Computed values

formula	symmetry	case	theory	result
Lu2BeO4	Pnma	-	r2SCAN	density 8.36 g/cm³; energy above competing phases 72 meV/atom; cohesive energy 6.94 eV/atom
SrLuScGa2OS6	P312, #149	-	HSE06	theoretical band gap 2.73 eV
Mg2Ir	I4/mmm, #139	-	r2SCAN	net moment 0.00 μB/atom
CaPbCdHfO6	R3	neutral O vacancy, O-rich	r2SCAN	defect formation energy 2.43 eV
Nb2Ru	P-3m1, #164	-	r2SCAN	density 9.71 g/cm³; cohesive energy 6.52 eV/atom; states at Fermi level 0.656 per eV per atom
Mg3Pt17Ga4	P422	-	r2SCAN	bulk modulus 213 GPa
half-Heusler TiNiGe	F-43m	-	PBEsol	net moment 0.00 μB/atom
ordered Sr0.5Ca1.5CdO3	C2/m, #12	-	HSE06	theoretical least direct gap 4.08 eV; theoretical band gap with spin-orbit coupling 3.75 eV